DFT results

We ran rev-vdW-DF2 on interstitial F in the subsurface of Al/Ru-terminated RuAl(110) (8 F adatoms per cell (10.5 nm⁻²), the most weakly bound one moved to its preferred site between 2.15 and 4.3 Å deep while the rest remain adsorbed) (remark: metastable, as a structure with a displaced host atom lies over 1 eV lower) and found that its lowest of three vibrational eigenfrequencies with only the F atom free to move is 218 cm⁻¹, its vibrational wavenumber of F in the frozen host (intermediate mode of three) is 298 cm⁻¹ and its F vibrational frequency (highest of three modes, frozen lattice) is 406 cm⁻¹.
We ran rev-vdW-DF2 on the transition state for F penetration into the Si-terminated TaSi2(10-12) surface (weakest-bound F_ads of 5 per cell (4.9 atoms nm⁻²), between its minimum-energy sites on the surface and in the first 2.15 Å below, coadsorbates staying on the surface) and found that its lower transverse-mode frequency of fluorine in the rigid-lattice approximation is 250 cm⁻¹ and its F vib. freq. (fixed host, higher of 2 modes ⊥ to path) is 484 cm⁻¹.